DFT results

- MnMo2O7 [P312]: r2SCAN+U ρ_calc 3.15 g cm⁻³, signed distance to the hull of all other phases (positive above) 54 meV/atom
- RbLuSe2 [#166]: DFT-r2SCAN ρ_calc 5.90 g cm⁻³, signed distance to the hull of all other phases (positive above) -177 meV/atom, cohesive energy per atom 4.49 eV atom⁻¹
- SrNi3O6 [Cmcm]: r2SCAN+rVV10 ρ_calc 4.97 g cm⁻³, signed distance to the hull of all other phases (positive above) 17 meV/atom, cohesive energy per atom 4.93 eV atom⁻¹
- HgZn2Br6 [#12]: r2SCAN+rVV10 ρ_calc 4.68 g cm⁻³, cohesive energy per atom 2.24 eV atom⁻¹
- NaY2CuS4 [#63]: DFT-r2SCAN ρ_calc 3.77 g cm⁻³, signed distance to the hull of all other phases (positive above) 1 meV/atom, cohesive energy per atom 5.00 eV atom⁻¹
- CsPdBr3 [#221]: r2SCAN+rVV10 ρ_calc 5.55 g cm⁻³, signed distance to the hull of all other phases (positive above) -25 meV/atom, cohesive energy per atom 3.05 eV atom⁻¹, density of states at the Fermi level 0.24 per eV per atom
- MnVO3 [#161]: DFT-PBE ρ_calc 5.10 g cm⁻³, cohesive energy per atom 5.68 eV atom⁻¹, density of states at the Fermi level 0.41 per eV per atom
- LiV3(BO3)2(CO3)2 [#2]: DFT-r2SCAN ρ_calc 3.65 g cm⁻³, signed distance to the hull of all other phases (positive above) 26 meV/atom, cohesive energy per atom 6.12 eV atom⁻¹
- Ca5Ni2Pb [#140], no spin: DFT-r2SCAN ρ_calc 3.97 g cm⁻³, cohesive energy per atom 3.10 eV atom⁻¹, density of states at the Fermi level 0.54 per eV per atom
- Ge(SO4)(TeO3) [#143]: r2SCAN+rVV10 ρ_calc 4.43 g cm⁻³, signed distance to the hull of all other phases (positive above) 54 meV/atom, cohesive energy per atom 4.36 eV atom⁻¹
- Ni3Fe2GeO8 [#160]: r2SCAN+U ρ_calc 5.67 g cm⁻³
- LuMgBC2 [#8]: DFT-r2SCAN ρ_calc 6.01 g cm⁻³, cohesive energy per atom 5.73 eV atom⁻¹
- CsCoWCl6 [#187]: r2SCAN+U+rVV10 ρ_calc 3.64 g cm⁻³, signed distance to the hull of all other phases (positive above) 52 meV/atom
- Mg6Ti8Nb4N17 [#88]: DFT-r2SCAN ρ_calc 5.33 g cm⁻³, signed distance to the hull of all other phases (positive above) 81 meV/atom, cohesive energy per atom 5.93 eV atom⁻¹, density of states at the Fermi level 0.28 per eV per atom
- Cs2AuF5 [C2/m]: DFT-r2SCAN ρ_calc 5.43 g cm⁻³, signed distance to the hull of all other phases (positive above) 46 meV/atom, cohesive energy per atom 3.29 eV atom⁻¹
- KCuNiF6 [#216]: r2SCAN+U ρ_calc 3.93 g cm⁻³